Computed values

optB86b-vdW predicts that NaAs4O6Cl (space group P6/mmm, hexagonal) has a theoretical density of 3.65 g/cm^3 and an E_hull (compound itself excluded from the hull) of 48 meV/atom.
r2SCAN gives niobium-doped WS2 with a dopant concentration of 10^17 cm⁻³, grown at 900 °C and anion share 0.7 a log10 of the hole concentration in cm⁻³ of 16.80, a log₁₀(solubility/cm⁻³) of 20.68 and a supersaturation Δμ of -1.49 eV.